crystal & space group & system & functional & frequency of the most intense Raman mode in the 700–1400 cm⁻¹ range [cm⁻¹] & Raman efficiency of the most intense line between 700 and 1400 cm⁻¹ [10⁻⁹ per cm and steradian] & differential Raman cross-section per unit volume summed over all non-LO lines between 700 and 1400 cm⁻¹ [10⁻⁹ per cm and steradian] & area of the most intense Raman band in the 700–1400 cm⁻¹ range as a percentage of the full-spectrum area [%] & highest Γ-point phonon frequency without LO–TO splitting [cm⁻¹] \\
\hline
BeMoO$_{4}$ & F$\bar{4}$3m & window: 700 1400 & DFT (PBEsol) & 1044 & 316.0 & 399.3 & 55 & 1044 \\